{"compound": "Ruddlesden-Popper F7K3Mn2", "system": "transition: Néel", "method": "HSE06 fit to orders", "mean-field Néel temperature by the fit to orders in HSE06 [K]": 114, "Curie-Weiss temperature by the fit to orders in HSE06 [K]": -120, "magnon bandwidth by the fit to orders in HSE06 [meV]": 12, "magnon speed by the fit to orders in HSE06 [km/s]": 4.8}